Calculated properties

Ta3Nb3Sb2 in R-3 (2 + 2 superlattice) was studied in DFT (PBE), where its formation energy per atom equals -0.2 eV atom⁻¹.

Within SevenNet-0 (machine-learned potential), Fe2Rh2N in P4/mmm, no. 123 is found to have a bulk modulus B of 252 GPa.

A 2D sheet of GeBi2Te4 (two layers, turned 180°, Te over a deeper Te) was studied in rev-vdW-DF2, where its interlayer binding energy of the bilayer equals 0.298 J/m^2.

ThPSe in P4/nmm, no. 129 was studied in DFT (r2SCAN) (remark: doubtful: the cells may differ in a second way, such as a distortion that only some of them made, so their differences needn't come from the stated change), where its density of states within about 0.4 eV of the Fermi energy equals 0.256 states/eV per atom.

A 2D sheet of InGaS2 was studied in PBE+D3(BJ) (remark: doubtful), where its IP equals 6.2 eV.

Within MACE-MPA-0 (machine-learned potential), Cu2InGaO4 in P-3m1, no. 164 (1 + 1 superlattice) is found to have a mean atomic volume of 13 Å³/atom.

A 2D sheet of dibismuth tritelluride (two layers, parallel, Te over a deeper Te) was studied in PET-OMat-S+D3(BJ) (machine-learned potential), where its interlayer binding energy of the bilayer equals 0.385 J/m^2.

Al2SbAs in P-4m2, no. 115 (1 + 1 superlattice) was studied in GW (G0W0 from PBE), where its computed VBM–CBM gap equals 1.1 eV.

Mg3Sb2As2P2 in P-42m, no. 111 (2 + 2 superlattice) was studied in PET-OMAD-S (machine-learned potential), where its VRH shear modulus G equals 5.57 GPa, its E_Hill equals 16.11 GPa, its Poisson's ratio from the Hill-averaged bulk and shear moduli equals 0.446, its v_L (polycrystal) equals 3.918 km s⁻¹, its polycrystalline transverse sound velocity equals 1.226 km s⁻¹ and its Debye temperature derived from elastic moduli equals 139.8 K.

Within r²SCAN0, GaAlSe3 in Cc is found to have a computed VBM–CBM gap of 3.2 eV.

A 2D sheet of Bi2Te2Se (two layers, parallel, Te over Bi) was studied in rSCAN, where its IP equals 5.3 eV.

Within DFT (PBE), Mg3In3Si2 in Pm, no. 6 is found to have an a-axis length of 6.732 Å, a b-axis length of 4.246 Å, a cell length c of 6.737 Å, a theoretical density of 4.297 g/cm^3, a nearest-neighbor distance averaged over all atoms of 2.772 Å and a lattice parameter β (conventional cell) of 108.2 °.